DFT results

With PBE+D3, we obtain for tetragonal Al3As2Sb (space group I-4m2) a lowest zone-centre optic mode frequency (negative when imaginary) of 70.27 cm^-1.
With DFT-PBEsol, we obtain for calcite-type vanadium borate (space group R-3c) a lowest zone-centre optic mode frequency (negative when imaginary) of 249.8 cm^-1.